DFT results

According to rev-vdW-DF2, a single Ga adatom on bare cubic TaN(100), distorted (remark: a soft, vacancy-free slab, unlike the real crystal) has a d_min(adatom–N) at the saddle point of the lowest-energy hopping path of 2.62 angstrom, a height above the topmost atom of the clean surface at the saddle point of the lowest-barrier hop of 1.74 angstrom, a Bader charge at the saddle point for the most favorable hop of 0.08 e and an adatom spin moment magnitude (Hirshfeld) at the lowest-barrier hopping saddle point of 0.00 Bohr magnetons.